First-principles data

trigonal TaMo2CN2 [P3m1, No. 156], at the lattice parameters of TaNb2CN2; DFT (PBEsol); density of states within about 0.2 eV of the Fermi energy 0.338 states/eV per atom; direction-averaged ω_p 3.768 eV; basal-plane Drude plasma energy ħω_p 4.174 eV; free-carrier plasma energy in the c direction 2.786 eV; direction-averaged resistivity scaling figure of merit (ρ_0λ) 14.88 10⁻¹⁶ Ω m²; in-plane ρ_0 × λ (⊥ c) 12.56 10⁻¹⁶ Ω m²